Simulation summary

r²SCAN predicts that Pb₂WO₄F₂ (Aea2) has a crystallographic density Dx of 8.73 g/cc, a decomposition energy ΔEd (compound minus competing phases) of 12 meV/atom and a cohesive energy of 5.20 eV per atom.